First-principles data

According to r²SCAN, Re diffusion along the Σ7 (21-30)[0001] symmetric tilt grain boundary in hcp Ru (remark: this method missed its lab check) has a migration energy of the Re–vacancy pair on Ru sites along [0001] of 1.71 eV, a migration energy of the Re–vacancy pair on Ru sites along [4-510] of 2.36 eV and a rhenium interstitial or interstitialcy migration barrier in the [0001] direction of 1.11 eV.